DFT results

* intermetallic Ca5AuPb4 [P4/mmm]: r2SCAN DOS at the Fermi level 0.37 per eV per atom
* intermetallic Y2Au3Ga5 [P-4m2]: r2SCAN DOS at the Fermi level 0.34 per eV per atom
* MgTi4Ni5 [P4/mmm]: r2SCAN DOS at the Fermi level 1.05 per eV per atom
* Ti6Fe5Co [Cmmm]: r2SCAN DOS at the Fermi level 0.37 per eV per atom
* Co3GaAl2 [P4/mmm]: r2SCAN DOS at the Fermi level 0.20 per eV per atom
* perovskite-type ScRh3B: r2SCAN DOS at the Fermi level 0.68 per eV per atom
* Tl4Y3PaTe8 [R-3m]: r²SCAN+rVV10 DOS at the Fermi level 0.18 per eV per atom
* Ca2MgIr3 [P63/mmc]: r2SCAN DOS at the Fermi level 0.90 per eV per atom
* intermetallic V5Mn4Fe [P4/mmm]: r2SCAN DOS at the Fermi level 0.60 per eV per atom
* Ba2InGe2 [P4/mbm]: r2SCAN DOS at the Fermi level 0.55 per eV per atom
* intermetallic Hf3Cu2In3 [P-62m]: r2SCAN DOS at the Fermi level 0.59 per eV per atom
* intermetallic Ca2Rh3 [Cmce]: r2SCAN DOS at the Fermi level 0.60 per eV per atom
* intermetallic Ba3In3Ga8 [Immm]: r2SCAN DOS at the Fermi level 0.35 per eV per atom
* intermetallic Mn5Al [Cmmm]: r2SCAN DOS at the Fermi level 0.63 per eV per atom
* titanium vanadium antimonide Ti6VSb [Amm2]: r2SCAN DOS at the Fermi level 0.83 per eV per atom
* intermetallic ScPdPtAg [Pmmm]: r2SCAN DOS at the Fermi level 0.15 per eV per atom